{"formula": "tetragonal Fe-Be-Al compound FeBe2Al2", "sg": "I4/mmm", "xc": "DFT-PBE", "enthalpy of formation [eV per atom]": 0.12}